| Formula | Case | Method | Remark | Lower limit of log10 of the uptake rate on Mo(110) over that on methylated SiO2 (250 °C) | Lower limit of log10 of the uptake rate on Mo(110) over that on methylated SiO2 (400 °C) | Lower limit of log10 of the uptake rate on Mo(110) over that on methylated SiO2 (550 °C) | Upper limit of log10 of the uptake rate on Mo(110) over that on methylated SiO2 (250 °C) | Upper limit of log10 of the uptake rate on Mo(110) over that on methylated SiO2 (400 °C) | Upper limit of log10 of the uptake rate on Mo(110) over that on methylated SiO2 (550 °C) |
|---|---|---|---|---|---|---|---|---|---|
| bare Mo(110) versus amorphous SiO2 with 4.1 Si-CH3 per nm² | initial uptake of MoCl5 after the inhibitor aniline (100 Pa; a full layer wherever it stays), precursor at 10 Pa | transition-state theory on rev-vdW-DF2//r2SCAN+rVV10 (no better than guessing on published processes) | this method missed its lab check on sticking probabilities; first steps on ideal surfaces, not a film's selectivity; one patch of a glass that a learned potential made; the limits are for a further step that takes 1 s or no time; the slab may have a lower form; this approach missed its lab check on selectivity; uptake on methylated SiO2 is rough | 16.0 | 12.5 | 10.2 | 22.2 | 15.0 | 12.4 |